Y7MoNi8Bi8 (F-43m) by HSEsol => max. atomic moment 1.52 Bohr magnetons, saturation magnetisation μ_0M_s 0.07 T
FePb2 (I4/mcm), (110) slab by RPBE => DFT (RPBE) adsorption energy for H* -0.319 eV
Ti6GaGe (P-6m2) by DFT-r2SCAN => compression modulus 131 GPa
V3CrC (C2/m) by OFR2 => magnetization M 0.00 μB/atom
Ag2CdSnTe2Se2 (P1), (011) surface by DFT-r2SCAN => γ_surf 0.29 J/m²
Sc2N (R-3m) by DFT-PBEsol => shear modulus 60 GPa, modulus of elasticity 152 GPa
Zr2Ga3 (Fdd2), (311) slab by DFT-r2SCAN => γ_surf 1.79 J/m²
Mn5Ga (C2/m), (110) slab by DFT-r2SCAN (remark: perhaps lowered by a distortion) => γ_surf 1.56 J/m²